ordered Mg0.2Zn0.8O in I-4m2, under 5 GPa; r2SCAN; change in volume -3.145 %
NbSnPb2O6 in P4/mmm, under 15 GPa; LDA; change in volume -7.235 %
silicon dioxide in P6322, under 8 GPa; PBE; change in volume -15.00 %
BaSn2PAs in P4mm, at 6 GPa; r2SCAN; change in volume -12.48 %
AlGaO3 in R3c, under 10 GPa; PBEsol; change in volume -3.945 %
Si5Ge4Sn in R3m, at 2 GPa; r2SCAN; change in volume -2.387 %
MgY2GeS6 in P-6m2, at 4 GPa; PBE; change in volume -5.798 %
Cu4Ni3 in I4/mmm, under 12 GPa; PBEsol; change in volume -5.351 %
ordered Sn0.125Ge0.625Si0.25 in R3m, under 1.5 GPa; PBE; change in volume -2.334 %
2H-tin(IV) sulfide in P-3m1, under 1.5 GPa; PBE+D3(BJ); change in volume -4.324 %
Ba2BiTaO6 in P4/mmm, at 8 GPa; PBE; change in volume -5.752 %
MoTaS2Te2 in P3m1, under 2 GPa; PBE+D3(BJ); change in volume -3.431 %